DFT results

Within r2SCAN, WCa2SrO6 [R3, rhombohedral] is found to have a m_e* (∥ ab) of 12 mₑ and an electron effective mass along c of 4.0 mₑ.

Within r²SCAN+rVV10, C26H24Cd2N6O14 [P-1] is found to have a m_e* at 12° from [101] of 21 mₑ.

GaYTl2Br6 [R3, rhombohedral] was studied in r²SCAN+rVV10, where its m_e* (∥ ab) equals 2.7 mₑ and its electron effective mass along c equals 0.68 mₑ.

WOsLiO6 [P42nm, tetragonal] was studied in r2SCAN, where its m_e* (∥ ab) equals 1.5 mₑ.

Pu2TlK3S6 [C2/m, monoclinic] was studied in r²SCAN+rVV10, where its electron mass 3° off the a-axis equals 5.6 mₑ and its b-axis electron effective mass equals 25 mₑ.

Within r²SCAN+rVV10, (H3O)NO3·2H2O [P212121, orthorhombic] is found to have a b-axis electron effective mass of 2.9 mₑ and an electron effective mass along a of 13 mₑ.

NdGa3(BO3)4 [R32] was studied in r2SCAN, where its m_e* (∥ ab) equals 0.58 mₑ and its electron effective mass along c equals 0.78 mₑ.

C12H12N4O4Zn [P-1, triclinic] was studied in r²SCAN+rVV10, where its conduction-band effective mass 20° off the ac-plane normal equals 3.2 mₑ, its electron mass 19° off the a-axis equals 5.5 mₑ and its electron effective mass at 8° from the normal to the ab plane equals 42 mₑ.

Within r²SCAN+rVV10, C7H13N3O3 [P21, monoclinic] is found to have a b-axis electron effective mass of 1.5 mₑ, an electron effective mass along a of 2.7 mₑ and an electron effective mass perpendicular to the ab plane of 27 mₑ.

MnCuBr3 [P21/m, monoclinic] was studied in r²SCAN+U+rVV10, where its m_e* at 4° from [101] equals 0.31 mₑ, its b-axis electron effective mass equals 0.36 mₑ and its m_e* at 16° from [10−1] equals 0.41 mₑ.

ZnAgLaF6 [P42nm, tetragonal] was studied in r2SCAN, where its m_e* (∥ ab) equals 0.59 mₑ and its electron effective mass along c equals 0.56 mₑ.

Within r²SCAN+rVV10, C15H12F3N3 [P-1, triclinic] is found to have an electron mass 9° off the a-axis of 3.8 mₑ and a m_e* at 7° from [11−1] of 18 mₑ.